Calculated properties

At the PET-OMat-S (machine-learned potential) level, ordered LaNiAs0.5P0.5 [P-6m2, hexagonal] shows an elastic modulus C44 of 44.40 GPa, a Poisson's ratio (Hill) of 0.317, a longitudinal sound speed in the polycrystalline material of 4.747 km s⁻¹, a transverse wave speed cT in a polycrystalline solid of 2.459 km s⁻¹ and a θD from the mean sound velocity of 302.4 K.